DFT results

[OFR2] ZrAgAl [P-62m]: E_form = -0.27 eV per atom
[MACE-MPA-0 (machine-learned potential)] InGaB2N4 [I-42m, #121]: lowest zone-center optical phonon frequency (negative if imaginary) = 182.4 cm-1
[PET-OMat-S (machine-learned potential)] Fe7Ru3PdNi3 [P4mm] (remark: without LO-TO splitting): top zone-centre optical mode = 266 cm-1
[PBEsol] ZnInGaSe3Te [P1], P1 order with 100% unlike pairs: volume per atom = 26.8 Å³ per atom